PBE+D3(BJ) gives monoclinic ordered BiSb3Se0.5S0.5Te5 (space group Pm, no. 6) a ΔE_mix vs. R3m BiSb3SeTe5 and R3m BiSb3STe5 of 1.197 meV atom⁻¹.